## tantalum nitride [P-62m], interstitial Ni atom (Ni<sub>i</sub>)
DFT (r2SCAN) results
remark: not checked against measurements; may not be converged with the cell's size
solution energy (against bulk Ni): 5.69 eV

## Zr [P63/mmc], Na on Zr's site
optB86b-vdW on r2SCAN geometries results
remark: not checked against measurements
solution energy (against bulk Na): 1.62 eV

## hafnium nitride [Fm-3m], Rh substitutional on N (Rh<sub>N</sub>)
optB86b-vdW on r2SCAN geometries results
remark: not checked against measurements
solution energy (against bulk Rh and N2): 6.19 eV

## an extra Re atom in amorphous Pd80Si20, relaxed from the largest voids, mean over sites
PBEsol on r2SCAN geometries results
remark: not checked against measurements; a learned potential made the glass
solution energy (against bulk Re): 2.04 eV
solution energy at the easiest hop's saddle (against bulk Re): 3.01 eV

## Ta4N5 [I4/m], B trapped at a vacancy of N, the lowest of the inequivalent N sites, B next to 5 Ta, including the vacancy's formation, B taken from α-rhombohedral B, removed N referred to the pure element
RPBE on rescaled r2SCAN geometries results
remark: not checked against measurements
solution energy (without zero-point energy): 1.58 eV

## titanium silicon carbide [P6<sub>3</sub>/mmc], interstitial Rh atom (Rh<sub>i</sub>)
PBEsol on r2SCAN geometries results
remark: not checked against measurements
solution energy (against bulk Rh): 0.23 eV

## molybdenum monocarbide [P-6m2], Re substitutional on Mo (Re<sub>Mo</sub>), Δμ<sub>i</sub> ≤ 0 and vacancy E<sub>f</sub> ≥ 0 as the only bounds on the rich limits, no limits from other compounds
DFT (r2SCAN) results
remark: not checked against measurements
solution energy (Mo-rich, Re from bulk Re): 0.00 eV
solution energy (C-rich, Re from bulk Re): -0.43 eV

## HfC [Fm-3m], W on Hf's site, rich limits set by the pure elements or spontaneous vacancies, ignoring other compounds
RPBE on r2SCAN geometries results
remark: not checked against measurements
solution energy (Hf-rich, W from bulk W): 0.99 eV
solution energy (C-rich, W from bulk W): -0.13 eV

## extra Ta atom in fluorosilicate glass (SiOF) with 7% F, q = 0, average of the lowest-energy sites of the cells
HSE06 on r2SCAN geometries results
remark: not checked against measurements; the glass is a bond-switching model
solution energy (against a free Ta atom): -3.70 eV

## Al₃Nb [I4/mmm], Bi atom occupying an Al lattice site, the lowest of the inequivalent sites, rich limits set by the pure elements or spontaneous vacancies, ignoring other compounds
PBEsol on r2SCAN geometries results
remark: not checked against measurements
solution energy (Nb-rich, Bi from bulk Bi): 1.62 eV
solution energy (Al-rich, Bi from bulk Bi): 2.19 eV

## Ti5Si3 [P63/mcm], Nb on Si's site, rich limits set by the pure elements or spontaneous vacancies, ignoring other compounds
RPBE on r2SCAN geometries results
remark: not checked against measurements
solution energy (Ti-rich, Nb from bulk Nb): 1.38 eV
solution energy (Si-rich, Nb from bulk Nb): 3.38 eV

## an extra Bi atom in amorphous Mo2C, relaxed from the largest voids, mean over sites
RPBE on r2SCAN geometries results
remark: not checked against measurements; a learned potential made the glass
solution energy (against bulk Bi): 3.40 eV